{"formula": "Ge7Si25", "sg": "P1, #1", "xc": "r²SCAN", "calculated density [g/cm3]": 3.04, "formation energy with respect to competing phases [meV per atom]": 6, "cohesive energy E_c [eV/atom]": 4.49}
{"formula": "KAg23Ni7InF48", "sg": "P-1, #2", "xc": "r2SCAN+U", "remark": "the magnetic order is undecided", "magnetic moment per atom [Bohr magnetons per atom]": 0.09}
{"formula": "Sc4Hf2Ta4SnC8", "sg": "P2/m, #10", "case": "compare: mixture", "xc": "PBEsol against the same mixture relaxed again", "energy above the competing phase assemblage at the GGA-PBEsol level [meV per atom]": 59}
{"formula": "NiCu44Ge5", "sg": "Pmm2, #25", "case": "(001) facet", "xc": "r²SCAN", "remark": "on the NiCu2Ge2 side of (001), next to Cu and Ni", "activation barrier E_a for dissociative adsorption of H2O(g) calculated with the r2SCAN functional [eV]": 0.03, "DFT-r2SCAN reaction barrier for H2O dissociation from the adsorbed molecular precursor [eV]": 0.71, "transition-state (TS) energy for H2O splitting at the r2SCAN level [eV]": 0.03, "E_FS(H2O dissociation, adjacent fragments, r²SCAN) [eV]": -1.22}
{"formula": "GaSnSbO6", "sg": "Pnc2, #30", "xc": "r²SCAN", "formation energy E_f of the most favorable swap defect between two different elements [eV]": 0.25}
{"formula": "LaTi3VN5", "sg": "Pmmn, #59", "xc": "r²SCAN", "calculated density [g/cm3]": 6.14, "formation energy with respect to competing phases [meV per atom]": 83, "cohesive energy E_c [eV/atom]": 6.33, "DOS at the Fermi level [per eV per atom]": 0.37}
{"formula": "Mg2RuRh", "sg": "I4/mmm, #139", "xc": "r²SCAN", "magnetic moment per atom [Bohr magnetons per atom]": 0.30}
{"formula": "Pt2Ti4N3", "sg": "P-3m1", "xc": "r²SCAN", "atomic volume [Å^3/atom]": 11.6}
{"formula": "AlV3O9", "sg": "C2/c, #15", "xc": "r²SCAN", "K_0 [GPa]": 50}
{"formula": "Ga3AlSb4", "sg": "P-43m", "xc": "HSE", "calculated minimum direct band gap [eV]": 1.09}
{"formula": "Ga4GeSb2Se", "sg": "I-42m, #121", "xc": "r2SCAN+rVV10", "calculated energy gap [eV]": 0.37}
{"formula": "SrScGaSiO6", "sg": "P21/c, #14", "xc": "r²SCAN", "calculated density [g/cm3]": 4.33, "formation energy with respect to competing phases [meV per atom]": -10, "cohesive energy E_c [eV/atom]": 6.17}